DFT results

Q: What does r2SCAN give for U2W2C3 (C2/m)?
A: The magnetic moment per atom is 0.00 μ_B/atom.

Task: estimate the r2SCAN result for La6CoIrSn2 (C2/m).
Answer: mean imaginary dielectric constant ε₂ due to interband transitions at wavelengths of 800 to 2500 nm 24

Task: estimate the r2SCAN result for MgAl (Pmma).
Answer: optical dielectric constant (real part, 633 nm) -41 and imaginary part of the relative permittivity at 633 nm 25

Task: estimate the r2SCAN result for CaAc2ZrO6 (P2_1/c).
Answer: hole eff. mass (4° from a) 3.3 m_0, hole effective mass at 4 degrees from the direction perpendicular to the ab plane 4.3 m_0 and hole effective mass along [010] 5.0 m_0

Q: What does HSE06 give for RbHgICl2 (Pmmn)?
A: The calculated smallest direct gap is 3.33 eV, the calculated SOC-corrected band gap is 3.15 eV and the calculated smallest same-k valence-to-conduction gap with SOC is 3.15 eV.

Task: estimate the r2SCAN result for Au5In2 (C2/m).
Answer: 400–700 nm absorption cross section per volume of a sphere in water in the small-particle limit 15 μm²/μm³ and 700–1350 nm absorption cross section per volume of a sphere in water in the small-particle limit 2.4 μm²/μm³

Task: estimate the HSE06 result for Rb3K3MgBr8 (R-3m).
Answer: calculated smallest direct gap 5.32 eV, calculated SOC-corrected band gap 5.16 eV and calculated smallest same-k valence-to-conduction gap with SOC 5.16 eV

Task: estimate the r2SCAN result for SrZr2N3 (Immm).
Answer: E_f -1.64 eV atom⁻¹

Q: What does r2SCAN give for Zn3Sn (P-1)?
A: The E_f is 0.08 eV atom⁻¹.

Q: What does r²SCAN+rVV10 give for LiTlCa2Cl6 (R3)?
A: The calculated smallest direct gap is 4.56 eV and the calculated SOC-corrected band gap is 4.30 eV.

Task: estimate the r²SCAN+U result for Zn2Mn3O8 (Pmn21).
Answer: average Bader charge of Zn 1.41 e, average Bader charge of Mn 2.00 e and average Bader charge of O -1.10 e

Task: estimate the r2SCAN result for Ca2LaSnN (P4/mmm).
Answer: number of electrons in occupied 5p states per Sn atom 3.8, E_F-referenced center of mass of the occupied Sn 5p partial DOS -1.45 eV, number of electrons in occupied 2p states per N atom 4.5 and E_F-referenced center of mass of the occupied N 2p partial DOS -2.50 eV

Q: What does r2SCAN give for KCuZrSe3 (Cmcm)?
A: The mean atoms-in-molecules (AIM) basin volume for K is 21.0 Å³, the mean atoms-in-molecules (AIM) basin volume for Cu is 13.8 Å³, the mean atoms-in-molecules (AIM) basin volume for Zr is 13.5 Å³ and the mean atoms-in-molecules (AIM) basin volume for Se is 32.6 Å³.

Q: What does r2SCAN give for HfZr4Cu (P4/mmm)?
A: The optical dielectric constant (real part, 633 nm) is -7.0 and the imaginary part of the relative permittivity at 633 nm is 18.

Task: estimate the r2SCAN result for Cr2GeVSe6 (R3).
Answer: V/N 20.8 Å^3/atom

Task: estimate the r2SCAN result for CmPO4 (P2_1/c).
Answer: calculated smallest direct gap 4.58 eV

Q: What does r2SCAN give for Ag4CuF7 (C2/m) (remark: elastically unstable)?
A: The theoretical density is 6.50 g/cm³.

Task: estimate the HSE06 result for Ag2AuF6 (P2_1/c).
Answer: calculated smallest direct gap 0.27 eV

Q: What does r²SCAN+rVV10 give for La2CuSe4 (P2_1/m)?
A: The E_f is -1.75 eV atom⁻¹.

Q: What does r2SCAN give for BaMg2IrGe (P4/mmm)?
A: The DOS at E_F is 0.42 per eV per atom.

Q: What does r²SCAN+U give for AlCrIrO6 (P4_2nm)?
A: The rigidity modulus is 122 GPa, the Young's modulus is 314 GPa, the Poisson's coefficient ν is 0.28, the theoretical density is 6.96 g/cm³, the bulk modulus B is 241 GPa and the Ranganathan–Ostoja-Starzewski anisotropy index is 1.5.

Q: What does r2SCAN give for NiSbTe (P2_1/c)?
A: The plasma frequency is 3.90 eV, the r.m.s. Fermi speed is 4.80 ×10⁵ m/s, the figure of merit ρ_0λ is 16.5 ×10⁻¹⁶ Ω m², the lowest Drude plasma frequency is 3.43 eV, the largest intraband plasma frequency is 4.24 eV and the ρλ product along the best axis is 14.2 ×10⁻¹⁶ Ω m².

Q: What does r2SCAN give for Sc4PdPt2Ag (R-3m)?
A: The density of states at the Fermi energy including spin-orbit interaction is 0.59 per eV per atom.

Task: estimate the r2SCAN result for Ba2PaZrO6 (P4/mmm).
Answer: Pa spin moment magnitude (with SOC) 0.50 μ_B and net spin magnetisation including spin-orbit coupling 0.70 μB per formula unit

Task: estimate the r²SCAN + spin-orbit coupling result for RbNaCd3S4 (Cm).
Answer: valence-band spin splitting 2 meV and conduction band spin-splitting energy 0.00 meV

Task: estimate the r²SCAN+U result for MnV2O4 (I41/a).
Answer: hole effective mass in the ab plane 11 m_0 and hole effective mass along c 34 m_0

Q: What does r²SCAN+rVV10 give for RbMgInCl6 (P312)?
A: The E_f is -1.93 eV atom⁻¹.

Task: estimate the r²SCAN+U result for BaMnMoO6 (P312).
Answer: number of electrons in occupied 5p states per Ba atom 5.9, occupied Ba 5p band centre relative to the VBM -10.20 eV, number of electrons in occupied 3d states per Mn atom 4.8, occupied Mn 3d band centre relative to the VBM -3.60 eV, number of electrons in occupied 4d states per Mo atom 3.2 and occupied Mo 4d band centre relative to the VBM -4.26 eV

Task: estimate the r2SCAN result for TaIrZn (P-62m).
Answer: d_NN(Ir–Zn) 2.60 Å and d_NN(Ta–Ir) 2.71 Å

Q: What does r2SCAN give for Mg3AuZn2 (Cmmm)?
A: The ħω_p (intraband, unscreened) is 8.21 eV, the minimum Drude plasma frequency over polarization directions is 8.13 eV, the position of the lowest plasmon resonance is 11.28 eV, the −ε′/ε″ (633 nm) is 2.8, the solar-weighted absorptance of an optically thick sample is 13 % and the visible light transmission (VLT) through a 10 nm film is 24 %.

Q: What does r2SCAN give for Sr3InN3 (P6_3/m)?
A: The ratio of bulk to shear moduli (K/G) is 1.61, the speed of sound (longitudinal) is 5.04 km/s, the shear-wave speed c_s is 2.94 km/s, the average sound speed v_avg is 3.26 km/s, the T_D is 355 K and the minimum lattice contribution to the thermal conductivity is 0.81 W m-1 K-1.

Task: estimate the r²SCAN+rVV10 result for NH3SO3 (Pbca).
Answer: electron mass parallel to the c-axis 0.53 m_0, electron effective mass m_e* along the a direction 0.54 m_0 and electron effective mass along b 0.55 m_0